The reaction SiH3CH3(g) → SiH2CH3* + H* (dissociative adsorption) at two bonded surface atoms (bare Ge and bare Ge) on H/Ge(110) surface, H-covered everywhere but the reaction site (slab model with a 1.36 nm² lateral cell) was studied in HSE06-D3(BJ)//r2SCAN+rVV10 with a CCSD(T) cluster correction (remark: not checked against measurements), where its reactant adsorption energy (negative if bound) equals -0.44 eV and its overall reaction energy, from the separated reactants to the product equals -1.78 eV.
The reaction O-SiH2(NEt2)* + H2O → O-SiH2(OH)* + HNEt2 (co-reactant's ligand exchange; following O-H* + SiH2(NEt2)2 → O-SiH2(NEt2)* + HNEt2; the grafted Si is bonded to one O of the surface) on α-cristobalite SiO2(101) with 4.9 single Si-OH groups per nm² (slab model with a 1.63 nm² lateral cell) was studied in HSE06-D3(BJ)//r2SCAN+rVV10 (remark: not checked against measurements), where its reactant adsorption energy (negative if bound) equals -0.70 eV, its reaction energy after desorption of the gaseous product, relative to the separated reactants equals -0.21 eV, its reaction energy for the lowest-energy site found, between separated reactants and separated products equals -0.45 eV, its ΔE_rxn from the separated reactants to the adsorbed products, prior to desorption equals -1.11 eV and its desorption energy of the gaseous product equals 0.90 eV.
The reaction Si3H8(g) → Si3H7* + H* (dissociative adsorption) at two neighbouring rebonded atoms at a step's foot (bare Si and bare Si) on otherwise H-covered Si(001)-2×1 with rebonded SB steps (4.73 nm² cell) was studied in RPBE//r2SCAN+rVV10 (remark: not checked against measurements), where its reactant adsorption energy (negative if bound) equals 0.24 eV and its overall reaction energy, from the separated reactants to the product equals -1.83 eV.
The reaction SiH2Cl2(g) → SiH2Cl* + Cl* (dissociative adsorption) at two neighbouring rebonded atoms at a step's foot (bare Ge and bare Ge) on otherwise H-covered Si(001)-(2×1) with SB steps (rebonded) (slab model with a 4.73 nm² lateral cell) was studied in RPBE//r2SCAN+rVV10 (remark: not checked against measurements), where its reactant adsorption energy (negative if bound) equals 0.00 eV and its overall reaction energy, from the separated reactants to the product equals -1.19 eV.